DFT results

At the DFT-HSE06 level, trigonal Au1 F6 Ni1 in P-3 shows a theoretical electronic band gap of 0.00 eV.
According to DD-r²SCANH, ullmannite-type IrBiS (-3.6% uniaxial strain along [001]) has a theoretical electronic band gap of 1.21 eV.
According to DFT-PBEsol, orthorhombic Be1 Mg5 Ni1 O8 in Immm has a theoretical electronic band gap of 1.39 eV.
At the DFT-HSE06 level, monoclinic K2PbCl4 (potassium tetrachloroplumbate(II)) in C2/m (+1.6% biaxial strain in the (001) plane) shows a theoretical electronic band gap of 4.29 eV.
According to DFT-HSE06, tetragonal Fe3 Mn2 Ni3 Pd2 in P4/mmm has a theoretical electronic band gap of 0.00 eV.
According to DFT-PBEsol, orthorhombic ordered Mg0.4Cd0.6S0.2Se0.8 in Imm2 has a theoretical electronic band gap of 1.26 eV.
According to HSEsol, cubic MoS2 (molybdenum disulfide) in Pa-3 (at 2 GPa) has a theoretical electronic band gap of 0.00 eV.
At the DFT-HSE06 level, trigonal Al1 As2 Ga2 N1 in P-3m1 (on the lattice of In2AlNAs2) shows a theoretical electronic band gap of 0.00 eV.
According to DFT-HSE06, LaPb in Pm-3m has a theoretical electronic band gap of 0.00 eV.
At the optB88-vdW level, triclinic H16 O4 P2 Sn6 in P-1 shows a theoretical electronic band gap of 2.70 eV.
According to HSE03, cubic Rb3 S4 Ta1 in I-43m (on the lattice of Rb3TaSe4) has a theoretical electronic band gap of 3.35 eV.
At the DFT (LDA) level, trigonal Co1 Cu2 in P-3m1 (-3% biaxial strain in the (0001) plane) shows a theoretical electronic band gap of 0.00 eV.